First-principles data

compound & space group & functional & remark & result \\
\hline
ZnHgSn2P3Sb & P1 & r2SCAN & doubtful: the gap is so narrow that the bands may be inverted & effective mass of electrons 0.03 mₑ \\
orthorhombic WRh & Pmma & PBEsol & - & minimum optical phonon frequency ω_min at the Γ point (imaginary modes negative) 88.80 cm-1; dimensionless electron–phonon coupling λ_el-ph 0.486; electron mean free path λ (300 K) 7.062 nm \\